First-principles data

DFT (PBEsol) run on MgCr5TeSe7 (R3m) (remark: doubtful: the average over energy may be far from the value at the Fermi level itself, and can even change the other way) finished: D(E) averaged from about 0.4 eV below to about 0.4 eV above E_F = 0.305 states/eV per atom
r2SCAN meta-GGA run on PtZn3 (Pmmn) finished: unit-cell parameter a = 4.373 angstrom, lattice parameter b = 5.334 angstrom, c lattice constant = 4.811 angstrom, density ρ = 11.58 g/cm3, ⟨d_NN⟩ = 2.634 angstrom, shortest interatomic distance d_min = 2.608 angstrom
WC run on SrSeO₃ (P2₁/m), (001) facet, 18.7 Å thick film finished: electron affinity (EA) = 1.51 eV
DFT (PBEsol) run on Rh₃CoAl₄ (P4/mmm), Zn_{Al} defect (8-fold site), 1 of 16 replaced finished: unit-cell parameter a = 2.942 angstrom, c lattice constant = 11.72 angstrom, doped-site bond distance d_avg, averaged over the 8 nearest neighbours = 2.576 angstrom, atomic volume change ΔΩ/Ω_0 = -0.033 %
r2SCAN meta-GGA run on Pd₅Se (C2/m), (100) facet, 3.8 Å thick film finished: specific surface energy = 1.53 J m⁻²
MACE-MPA-0 (machine-learned potential) run on SrCoNi₂ (R3̄m) finished: lowest optical phonon frequency at Γ (imaginary shown as negative) = 68.59 1/cm
HISS run on YZnSn₂, (100) film, approximately 9 Å thick, with Ge on the outermost Sn sites finished: work function Φ = 3.90 eV
DFT-LDA run on TiMoReS₆ (Cm) finished: D(E) averaged from about 0.2 eV below to about 0.2 eV above E_F = 0.202 states/eV per atom